formula  space group  system  functional  result
Co1 Fe5 Ni4  No. 123  (110) surface plane, film thickness 5.2 Å  r2SCAN+rVV10  mean density of states in a window of roughly ±0.2 eV centred on E$_{F}$ 0.834 states/eV per atom; maximum spin magnetic moment on a single atom 3.273 μ_B
Au1 C2 Cu1 V4  No. 187  (11-20) surface plane, film thickness 4.3 Å  HSE  mean density of states in a window of roughly ±0.2 eV centred on E$_{F}$ 0.368 states/eV per atom